A neutral vacancy on the Na sublattice (site 2 of 2) in rhombohedral TlLiNa2Cl6 (No. 146) (40 atoms per supercell, pure elements as reference) was studied in PBEsol, where its formation energy E_f equals 4.96 eV.
A neutral Sr-on-Ba antisite in cubic Sn3SrBa4O12 (No. 229) (40 atoms per supercell, pure elements as reference) was studied in HSE06 (remark: doubtful: it includes the strain energy of another functional's geometry), where its formation energy E_f equals 0.41 eV.
Within PBEsol, a neutral Si-on-Sn antisite in monoclinic ordered Sn0.2Si0.8 (No. 8) (30-atom host supercell, Sn-rich regime) is found to have a formation energy E_f of -0.41 eV.
Within HSE06, a neutral vacancy on the Zr sublattice (site 3 of 3) in trigonal ordered Hf0.25Zr0.75Sb0.5As0.5 (No. 156) (32 atoms per supercell, pure elements as reference) (remark: doubtful: it includes the strain energy of another functional's geometry) is found to have a formation energy E_f of 3.07 eV.
Within HSE06, a neutral vacancy on the Te sublattice (site 4 of 4) in trigonal GaIn5Te4Se2 (No. 156) (36 atoms per supercell, pure elements as reference) (remark: doubtful: it includes the strain energy of another functional's geometry) is found to have a formation energy E_f of 1.10 eV.
A neutral vacancy on the Zn sublattice (site 5 of 6) in trigonal ordered Cd0.25Zn0.75S0.75Se0.25 (No. 156) (48 atoms per supercell, pure elements as reference) was studied in PBEsol, where its formation energy E_f equals 3.71 eV.
Neutral O at an interstitial site in rhombohedral Ga4Ni3Sr3 (No. 160) (30 atoms per supercell, pure elements as reference) was studied in HSE06 (remark: doubtful: it includes the strain energy of another functional's geometry), where its formation energy E_f equals -3.41 eV.
A neutral La vacancy (14-fold site) in La5In2As (I4/mcm) (32-atom cell, from the pure elements) was studied in HSE06 (remark: doubtful: it includes the strain energy of another functional's geometry), where its formation energy E_f equals 1.42 eV.
A neutral vacancy on the Te sublattice (next to 6 Pb) in rhombohedral SnPb3Se2Te2 (No. 160) (32 atoms per supercell, pure elements as reference) was studied in r²SCAN, where its formation energy E_f equals 2.27 eV.
Within PET-OMat-S+D3(BJ) (machine-learned potential), a neutral vacancy on the Sn sublattice (next to 6 S) in monoclinic Sn3HfS6Se2 (No. 6) (24 atoms per supercell, pure elements as reference) is found to have a formation energy E_f of 3.53 eV.
Within PBEsol, a neutral Pd vacancy (site 3 of 5) in NbMnPd14 (P4/mmm) (32-atom cell, from the pure elements) is found to have a formation energy E_f of 1.81 eV.
A neutral vacancy on the N sublattice (site 3 of 3) in hexagonal Zr2HfN3 (No. 187) (48 atoms per supercell, pure elements as reference) was studied in PET-OMAD-S (machine-learned potential), where its formation energy E_f equals 3.37 eV.
A neutral Cu-on-Al antisite (site 3 of 3) in La2AgCu3Al4 (P-4m2) (30-atom cell, from the pure elements) was studied in WC (remark: doubtful: it includes the strain energy of another functional's geometry), where its formation energy E_f equals 1.18 eV.
Within PBEsol, the neutral P self-interstitial in monoclinic Nb2TaP3 (No. 8) (48 atoms per supercell, pure elements as reference) (remark: doubtful: it relaxed to a cell whose proportions differ from the given one's by over 8%) is found to have a formation energy E_f of 2.86 eV.
A neutral Ga-on-Al antisite (site 2 of 2) in monoclinic Al2Ga3InSb6 (No. 5) (36 atoms per supercell, pure elements as reference) was studied in HSE06 (remark: doubtful: it includes the strain energy of another functional's geometry), where its formation energy E_f equals 0.07 eV.
A neutral vacancy on the Zn sublattice (site 4 of 4) in monoclinic Zn4Mg2S3Se3 (No. 8) (24 atoms per supercell, pure elements as reference) was studied in PBEsol, where its formation energy E_f equals 3.57 eV.
Within PBEsol, a neutral vacancy on the Te sublattice (site 2 of 7) in trigonal ordered ZnSe0.125Te0.875 (No. 156) (48 atoms per supercell, pure elements as reference) is found to have a formation energy E_f of 3.07 eV.
A neutral vacancy on the Pd sublattice (next to 3 Au, 6 Pd and 3 Zn) in monoclinic Zn2Au2Pd5 (No. 12) (36 atoms per supercell, pure elements as reference) was studied in HSE06 (remark: doubtful: it includes the strain energy of another functional's geometry), where its formation energy E_f equals 1.41 eV.
Within r²SCAN, the neutral Zr self-interstitial in tetragonal GaZrSc2N (No. 123) (30 atoms per supercell, pure elements as reference) is found to have a formation energy E_f of 4.28 eV.
A neutral Nb vacancy (site 2 of 6) in Nb14WRh (Cmmm) (32-atom cell, from the pure elements) was studied in HSE06 (remark: doubtful: it includes the strain energy of another functional's geometry), where its formation energy E_f equals 3.26 eV.
Within SevenNet-0 (machine-learned potential), a neutral Li interstitial in CdZn7S6Te2 (Cm) (32-atom cell, from the pure elements) is found to have a formation energy E_f of -0.69 eV.
Within SevenNet-0 (machine-learned potential), a neutral vacancy on the Ag sublattice (next to 2 Ag and 10 Au) in orthorhombic Ag3Au13 (No. 38) (32-atom host supercell, Au-rich regime) is found to have a formation energy E_f of 0.33 eV.
Within SCAN, a neutral vacancy on the Sb sublattice (5-fold site) in tetragonal SnHf2Sb3 (No. 115) (24 atoms per supercell, pure elements as reference) (remark: doubtful: it includes the strain energy of another functional's geometry) is found to have a formation energy E_f of 2.69 eV.
Within LDA, a neutral vacancy on the Se sublattice (site 5 of 6) in trigonal ordered GaTe0.125Se0.75S0.125 (No. 156) (48 atoms per supercell, pure elements as reference) (remark: doubtful: it includes the strain energy of another functional's geometry) is found to have a formation energy E_f of 2.94 eV.